First-principles data

Pt3In (space group P63/mmc, No. 194)
functional: DFT-HSE06
DOS near EF (about ±0.4 eV): 0.570 states/eV per atom

Sr2Pt3ZnGe4 (space group C222, No. 21), In_Ge center (site 3 of 3), site fraction 1/12
functional: DFT-r2SCAN
DOS near EF (about ±0.4 eV): 0.388 states/eV per atom

Sr2CuNi3Sb4 (space group P-4m2, No. 115), neutral V_Ni center (5-fold site), periodic cell with 30 atoms
functional: DFT-r2SCAN
DOS near EF (about ±0.4 eV): 0.470 states/eV per atom

Ti2AgAl3 (space group R-3m, No. 166), neutral V_Al center, periodic cell with 24 atoms
functional: MS-PBEl
DOS near EF (about ±0.4 eV): 0.591 states/eV per atom
spin polarisation in the vicinity of the Fermi level: -19.44 %

HfNiCuIn (space group F-43m), Ti substituting for Hf, 1 in 8
functional: SCAN
DOS near EF (about ±0.4 eV): 0.410 states/eV per atom

TiWP2 (space group P-3m1, No. 164), Mo_W center, site fraction 1/9
functional: r2SCAN+SOC
DOS near EF (about ±0.4 eV): 0.437 states/eV per atom

Nb3Te (space group Pm-3n, No. 223), Se_Te center, dopant: Se, 25%
functional: MS-B86bl
DOS near EF (about ±0.4 eV): 0.545 states/eV per atom

Zr2PdNi3In2 (space group P-4m2, No. 115), Y_Zr center, site fraction 1/8
functional: DFT-r2SCAN
DOS near EF (about ±0.4 eV): 0.659 states/eV per atom

Zr5TaSi4 (space group P4/m, No. 83), neutral Si_i center, periodic cell with 30 atoms
functional: DFT-PBEsol
DOS near EF (about ±0.4 eV): 0.492 states/eV per atom

CaSc2Zr3N6 (space group P-1, No. 2), neutral H_i center, periodic cell with 36 atoms
functional: DFT-r2SCAN
DOS near EF (about ±0.4 eV): 0.175 states/eV per atom

InGa2NAs2 (space group Imm2, No. 44), Si_Ga center (next to 4 As), dopant: Si, 25%
functional: AM05
DOS near EF (about ±0.4 eV): 0.192 states/eV per atom

LaZn5Ga7 (space group C2), neutral O interstitial, 26-atom cell
functional: HSE12s
DOS near EF (about ±0.4 eV): 0.310 states/eV per atom

W5Si3 (space group C2/c, No. 15)
functional: HISS
DOS near EF (about ±0.4 eV): 0.445 states/eV per atom

V2AlC MAX phase (space group P63/mmc, No. 194), Pb_V center, dopant: Pb, 6.25%
functional: DFT-PBEsol
DOS near EF (about ±0.4 eV): 0.558 states/eV per atom

γ-TiAl
functional: DFT (LDA)
DOS near EF (about ±0.4 eV): 0.918 states/eV per atom

TaNbInC (space group P-6m2)
functional: DFT-PBEsol
DOS near EF (about ±0.4 eV): 0.415 states/eV per atom